PBEsol gives the MgScGa(10-10) surface (space group No. 189) (18.1-Å-thick slab) a vacuum work function of 3.56 eV.
HSE06 gives the (0001) surface of Mg2Ga (space group P63/mmc) (14.4 Å film) (remark: doubtful) a vacuum work function of 3.81 eV.
r²SCAN+SOC predicts that the (101) surface of V8Sn (space group I4/mmm) (8.6 Å film) has a vacuum work function of 3.65 eV.
r²SCAN+D3(BJ)-ATM gives the YPd2Ga(100) surface (space group No. 62) (7.3-Å-thick slab) a vacuum work function of 4.30 eV.
r²SCAN gives the NbMoCr2C2(110) surface (space group No. 99) (6.5-Å-thick slab) a vacuum work function of 4.41 eV.
HISS gives a (110)-oriented slab of Zr3NbPd2 (≈10-Å-thick layer, film plane {110} in the underlying cubic frame, outermost Pd exchanged for Pt) a vacuum work function of 4.04 eV.
HSE06 predicts that the Zr2MnRh(110) surface (space group No. 123) (6.8-Å-thick slab) (remark: doubtful) has a vacuum work function of 3.95 eV.
optB88-vdW gives the (110) surface of CaPdBi (space group F-43m) (7.1 Å film) a vacuum work function of 3.55 eV.